| Compound | Symmetry | System | Functional | Result |
|---|---|---|---|---|
| CuGeIrS4 | Imma, orthorhombic | - | r2SCAN meta-GGA | volume 17.4 Å³ per atom |
| Cu2CdGeSe2S2 | C2, monoclinic | conduction electrons | HSE06 + spin-orbit coupling | Seebeck coefficient at 900 K (doping 1e+18 per cm³) -398 μV/K; Seebeck coefficient at 900 K (doping 1e+19 per cm³) -211 μV/K; Seebeck coefficient at 900 K (doping 1e+20 per cm³) -98 μV/K |
| Ba2Ir3O8 | C2/m, monoclinic | - | r2SCAN meta-GGA | energy above hull 42 meV/atom; cohesive energy 5.29 eV/atom; density 8.27 g/cm³; formation energy with spin-orbit coupling -1.606 eV/atom |
| Zn5Se4S | P3m1, trigonal | - | r2SCAN meta-GGA | volume 22.1 Å³ per atom |
| Hf2N | P-3m1 | - | PBEsol + spin-orbit coupling | plasma energy 4.2 eV; root mean square Fermi speed 0.33 ×10⁶ m/s; states of both spins at Fermi level 0.91 per eV per atom; electron phonon coupling lambda 0.62; transport electron phonon coupling 0.69; phonon energy below which half of the transport coupling lies 16 meV |
| CuTiO3 | P-1, triclinic | at 300 K | r2SCAN meta-GGA | median free path (heat carriers) 54 nm; median speed (heat carriers) 3.7 km/s; median lifetime (heat carriers) 13 ps |
| Cr3IrN | Pm-3m | - | r2SCAN meta-GGA | nearest neighbours (Cr–N) 1.94 Å; nearest neighbours (Cr–Ir) 2.74 Å |
| CaNi(CO3)2 | R-3, rhombohedral | - | r2SCAN+U and HSE06 | strongest infrared line 1411 cm-1; strongest infrared line's intensity 6141 km/mol; total infrared intensity 7778 km/mol; highest polar longitudinal frequency 1574 cm-1 |